DFT results

Task: estimate the Ziman's formula (on r2SCAN's electron-phonon coupling, with PBEsol's spin-orbit correction) result for La3SbO (Pm-3m, No. 221).
Answer: (1/ρ)(dρ/dT) of the phonon-limited resistivity at room temperature in r2SCAN with any SOC correction 0.348 % per K

Q: What does Ziman's formula (on r2SCAN's electron-phonon coupling, with PBEsol's spin-orbit correction) give for the Y-Au-Al compound YAu2Al (P6_3/mmc, No. 194)?
A: The (1/ρ)(dρ/dT) of the phonon-limited resistivity at room temperature in r2SCAN with any SOC correction is 0.352 % per K.

Task: estimate the Ziman's formula (on r2SCAN's electron-phonon coupling, with PBEsol's spin-orbit correction) result for Na2Pt3Ge (R-3m).
Answer: (1/ρ)(dρ/dT) of the phonon-limited resistivity at room temperature in r2SCAN with any SOC correction 0.348 % per K

Q: What does Ziman's formula (on r2SCAN's electron-phonon coupling, with PBEsol's spin-orbit correction) give for ReOs3Si4 (R3)?
A: The (1/ρ)(dρ/dT) of the phonon-limited resistivity at room temperature in r2SCAN with any SOC correction is 0.377 % per K.

Task: estimate the Ziman's formula (on r2SCAN's electron-phonon coupling, with PBEsol's spin-orbit correction) result for the palladium lead phosphide Pd3Pb2P (Cmc2_1, No. 36).
Answer: (1/ρ)(dρ/dT) of the phonon-limited resistivity at room temperature in r2SCAN with any SOC correction 0.351 % per K

Q: What does Ziman's formula (on r2SCAN's electron-phonon coupling, with PBEsol's spin-orbit correction) give for the Zr-Ta-Ni compound ZrTaNi6 (P-6m2, No. 187)?
A: The (1/ρ)(dρ/dT) of the phonon-limited resistivity at room temperature in r2SCAN with any SOC correction is 0.371 % per K.

Task: estimate the Ziman's formula (on r2SCAN's electron-phonon coupling, with PBEsol's spin-orbit correction) result for Y2PPo (I41/amd) (spin-orbit: if heavy).
Answer: (1/ρ)(dρ/dT) of the phonon-limited resistivity at room temperature in r2SCAN with any SOC correction 0.348 % per K

Task: estimate the Ziman's formula (on r2SCAN's electron-phonon coupling, with PBEsol's spin-orbit correction) result for the Sr-Sn compound SrSn3 (R-3m, No. 166).
Answer: (1/ρ)(dρ/dT) of the phonon-limited resistivity at room temperature in r2SCAN with any SOC correction 0.340 % per K

Task: estimate the Ziman's formula (on r2SCAN's electron-phonon coupling, with PBEsol's spin-orbit correction) result for the hafnium zirconium nitride HfZrN2 (P4/mmm, No. 123).
Answer: (1/ρ)(dρ/dT) of the phonon-limited resistivity at room temperature in r2SCAN with any SOC correction 0.411 % per K

Q: What does Ziman's formula (on r2SCAN's electron-phonon coupling, with PBEsol's spin-orbit correction) give for the barium tantalum oxide BaTa7O9 (P4/mmm, No. 123)?
A: The (1/ρ)(dρ/dT) of the phonon-limited resistivity at room temperature in r2SCAN with any SOC correction is 0.397 % per K.

Task: estimate the Ziman's formula (on r2SCAN's electron-phonon coupling, with PBEsol's spin-orbit correction) result for the hafnium zirconium nitride HfZr4N5 (I4/m, No. 87).
Answer: (1/ρ)(dρ/dT) of the phonon-limited resistivity at room temperature in r2SCAN with any SOC correction 0.419 % per K

Task: estimate the Ziman's formula (on r2SCAN's electron-phonon coupling, with PBEsol's spin-orbit correction) result for the titanium gallium antimonide Ti5GaSb3 (P6_3/mcm, No. 193).
Answer: (1/ρ)(dρ/dT) of the phonon-limited resistivity at room temperature in r2SCAN with any SOC correction 0.375 % per K